Formula, System, Method, Ni-O distance (bond that the reaction breaks) [Å], Ni-O Mayer bond order (bond that the reaction breaks), H-O distance (bond that the reaction breaks) [Å], H-O Mayer bond order (bond that the reaction breaks), Ni-O distance (bond that the reaction forms) [Å], Ni-O Mayer bond order (bond that the reaction forms)
the reactant complex of the gas-phase protolysis Ni(dmap)2 + CH3OH → Ni(CH3O)(dmap) + Hdmap, "singlet; Hdmap: 1-dimethylamino-2-propanol, dmap: 1-dimethylamino-2-propoxide", ωB97X-D3(BJ), 1.86, 1.12, 0.99, 0.90, 3.53, 0.00